According to LAK, Al1 N1 O1 Zn1 (#26) has a conduction-band effective mass of 0.29 mₑ. At the r2SCAN meta-GGA level, CaSnN2 (P4/nmm) shows a conduction-band effective mass of 0.21 mₑ. According to r2SCAN meta-GGA, Ga4Al2P3As3 (Pm) (+3.6% uniaxial strain along [100], other dimensions held) has a conduction-band effective mass of 0.20 mₑ. At the DFT-LDA level, zinc titanium nitride (#122) shows a conduction-band effective mass of 0.69 mₑ. According to r2SCAN meta-GGA, Al4 Ba1 O7 (#15) (ε = +3.6% along [001], all other strain components zero) has a conduction-band effective mass of 0.43 mₑ. According to DFT-LDA, Cl6 In1 Tl1 (#148) has a conduction-band effective mass of 0.39 mₑ. At the r2SCAN meta-GGA level, Cd1 Cl6 Sn1 (#148) shows a conduction-band effective mass of 0.51 mₑ. According to HSE06+D3, tungsten(IV) selenide (#187) ((0001) biaxial strain, ε = -1.5%) has a conduction-band effective mass of 0.44 mₑ.